First-principles data

## Al2AgCo in P4/mmm, uniaxially strained by +2% along [001], zero transverse strain
DFT-r2SCAN results
density of states within about 0.2 eV of the Fermi energy: 0.232 states/eV per atom
Fermi-surface average of v_F: 8.569 10⁵ m/s
spin polarization P close to the Fermi level: 20.07 %
largest on-site spin moment: 0.763 μ_B

## BaZrIn6 in P4/mmm, +2% uniaxial strain along [001]
DFT-PBEsol results
density of states within about 0.2 eV of the Fermi energy: 0.466 states/eV per atom
strain energy E_s: 1.601 meV per atom
uniaxial stress σ (positive in tension): 1.339 GPa